cubic NaCl(110)/orthorhombic CsS(011) was studied in r2SCAN+rVV10 with HSE06 band edges, where its valence band offset (NaCl relative to CsS) equals -2.96 eV and its conduction band offset (NaCl relative to CsS) equals 1.02 eV.
Within r2SCAN+rVV10 with HSE06 band edges, R-3m AgScO2(0001) on Pca21 Bi2MoO6(100) is found to have a valence band offset (AgScO₂ relative to Bi₂MoO₆) of 1.55 eV and a conduction band offset (AgScO₂ relative to Bi₂MoO₆) of 2.03 eV.